Calculated properties

compound; space group; case; method; remark; result
monoclinic Ti2ZrPb3O9; #6; -; WC; doubtful: it includes the strain energy of another functional's geometry; formation energy -2.4 eV per atom
monoclinic In4AgCo2Ti4; #10; biaxially strained by -1.2% in the (001) plane; SevenNet-l3i5 (machine-learned potential); -; "energy relative to the unstrained cell 2.153 meV/atom; mean in-plane stress, positive in tension -1.607 GPa"